First-principles data

rVV10 run on NiIn₂S₄ (nickel indium sulfide) (C2/m, monoclinic) finished: bulk modulus = 41 GPa
HSE06 run on BaSr₃Mg₂Sb₂As₂ (Cm, monoclinic) finished: bulk modulus = 37 GPa
GFN1-xTB (tight binding) run on CuAgHgI₄ (copper silver mercury iodide) (I-4, tetragonal) finished: bulk modulus = 14 GPa
PBEsol run on La₂CoNiSe₆ (lanthanum cobalt nickel selenide) (R-3, rhombohedral) finished: bulk modulus = 92 GPa
PBEsol run on Co-In-Sn-Bi compound CoIn₂SnBi (P3m1, trigonal) finished: bulk modulus = 58 GPa
PBEsol run on Ga-In-Bi compound Ga₃In₂Bi₅ (I-4m2, tetragonal) finished: bulk modulus = 39 GPa
GFN1-xTB (tight binding) run on MoWS6 (C2/m) finished: bulk modulus = 71 GPa
PBEsol run on Cu₄Hg₂SiGeS₈ (Pm, monoclinic) finished: bulk modulus = 81 GPa
PBEsol run on GeSi4 (Imma) finished: bulk modulus = 89 GPa
PET-OMAD-S (machine-learned potential) run on CsNa2LaCl6 (R3) finished: bulk modulus = 15 GPa
PBEsol run on Fe₆GaGe (iron gallium germanide) (P4/mmm, tetragonal) finished: bulk modulus = 207 GPa
PBEsol run on Y-Zr-Co-Al compound Y₃ZrCo₆Al₂ (R3m, rhombohedral) finished: bulk modulus = 128 GPa
PBEsol run on Ti2NiSi (P4/mmm) finished: bulk modulus = 164 GPa
PET-OMAD-S (machine-learned potential) run on Cd₂Ge₂PAs₃ (C2, monoclinic) finished: bulk modulus = 62 GPa
PBEsol run on Ca-Pt-Ga compound CaPtGa (P6₃/mmc, hexagonal) finished: bulk modulus = 71 GPa
MACE-MPA-0 (machine-learned potential) run on Ba₂AlTaO₆ (barium aluminum tantalum oxide) (Fm-3m, cubic) finished: bulk modulus = 160 GPa
SevenNet-l3i5 (machine-learned potential) run on CdPb₃SeTe₃ (R3m, rhombohedral) finished: bulk modulus = 41 GPa
PBEsol run on Na₂CdGeSe₄ (I-4, tetragonal) finished: bulk modulus = 24 GPa
LDA run on La₂AlSi₂ (lanthanum aluminum silicide) (Immm, orthorhombic) finished: bulk modulus = 79 GPa
PBEsol run on B₄PAsSb₂ (Amm2, orthorhombic) finished: bulk modulus = 126 GPa
PET-OMAD-S (machine-learned potential) run on Sn₇STe₆ (R-3m, rhombohedral) finished: bulk modulus = 45 GPa
PET-OMAD-S (machine-learned potential) run on La₂YGe (lanthanum yttrium germanide) (P4/mmm, tetragonal) finished: bulk modulus = 48 GPa
PET-OMAD-S (machine-learned potential) run on Cs₂Li₂MgZnS₄ (C222, orthorhombic) finished: bulk modulus = 26 GPa
PBEsol run on Y₂HfAs₃ (yttrium hafnium arsenide) (P-3m1, trigonal) finished: bulk modulus = 99 GPa